CuGa₃Se₅ (P1) | r²SCAN+rVV10 | compression modulus 49 GPa
Zn₂₃Cr₇HfGeN₃₂ (Cm) | r2SCAN | compression modulus 164 GPa
Rh₂BiSb (P2₁/m) | r²SCAN+D4 | compression modulus 134 GPa
α-Mg₂P₂O₇ | r2SCAN | compression modulus 119 GPa
GeSi5C6 (P3m1) | r²SCAN+rVV10 | compression modulus 223 GPa
Cs4VMo3(SO4)8 (P-3) | r²SCAN+U | compression modulus 28 GPa
K₂MgGeS₄ (Fddd) | r²SCAN+rVV10 | compression modulus 20 GPa
Hf4CN3 (Pm-3m) | r2SCAN | compression modulus 275 GPa